Simulation summary

Crystal & Symmetry & System & Functional & Remark & Result & measured \\
\hline
orthorhombic ZnGaAlO$_{4}$ & Imma, No. 74 & Li dopant on a Zn site, 1 out of 4 & PET-OMat-S (machine-learned potential) & - & substitutional energy 0.72 eV & - \\
tetragonal TiRuGe & P4/nmm, No. 129 & - & MACE-MPA-0 (machine-learned potential) & - & E$_{form}$ -0.55 eV atom⁻¹ & - \\
Mg7ZnS8 & Cmmm & Ag substituting for Mg (site 1 of 4), 1 in 21 & DFT-PBEsol & - & substitutional energy 3.78 eV & - \\
monoclinic CdHg$_{2}$Te$_{3}$ & C2, No. 5 & Ga dopant on a Hg site, 1 out of 8 & DFT-r2SCAN & - & calculated energy separation between the highest filled and lowest empty states 0.000 eV & - \\
tetragonal GaAl$_{4}$P$_{5}$ & I$\bar{4}$m2, No. 119 & - & MACE-MPA-0 (machine-learned potential) & - & elastic stiffness constant C$_{44}$ 60.44 GPa; Poisson's ratio from the Hill-averaged bulk and shear moduli 0.296; Vickers hardness predicted by an empirical model 6.596 GPa; v$_{L}$ (polycrystal) 7.525 km s⁻¹; speed of sound (shear waves, polycrystal) 4.050 km s⁻¹; θ$_{D}$^el 490.0 K & - \\
monoclinic SnPtS$_{4}$ & P2/m, No. 10 & - & PBE+D3(BJ) & - & m$_{e}$* 0.47 m_e & - \\
trigonal In$_{3}$AsSb$_{2}$ & P$\bar{3}$m1, No. 164 & - & PBE+D3(BJ) & - & density of states N(E) averaged over approximately E$_{F}$ ± 0.4 eV 0.481 states/eV per atom & - \\
orthorhombic TiTaSi$_{4}$ & F222, No. 22 & - & DFT-r2SCAN & - & E$_{form}$ -0.50 eV atom⁻¹ & - \\
GaBAsSb & R3m & - & DFT (LDA) & - & length of lattice vector a 3.808 angstrom; c-axis length 18.92 angstrom & - \\
rhombohedral BiSbSe$_{3}$ & R3m, No. 160 & 2D form, 2 ML & DFT-HSE06 & doubtful & electron affinity (EA) 4.89 eV & - \\
4H-SiC & P6$_{3}$mc, No. 186 & - & DFT-PBEsol & - & length of lattice vector a 3.078 angstrom; c-axis length 10.08 angstrom & a = 3.073, c = 10.115 Å (4H) \\
Ag3PS4 & Pmn21 & (100) surface, 7.5 Å film & PBE0@PBE & - & IP 6.88 eV & - \\